Cu15Mg8Ge8NbTe32 [I-4] by r2SCAN+rVV10 => shear modulus 19 GPa, Young's modulus 50 GPa